amorphous InGaZnO4 (cooled at 3 K/ps), O atom (bonded to 2 In and 1 Ga; 3.93 Å from the defect) at interstitial H (charge +1; as a hydroxyl; nearest metals Ga at 2.4 Å, In at 2.6 Å, Zn at 2.7 Å, Zn at 2.7 Å and Ga at 2.9 Å) / r2SCAN (remark: such values missed their lab check; a learned potential made the glass) / ¹⁷O quadrupolar coupling constant C_Q 5.28 MHz / EFG tensor asymmetry 0.88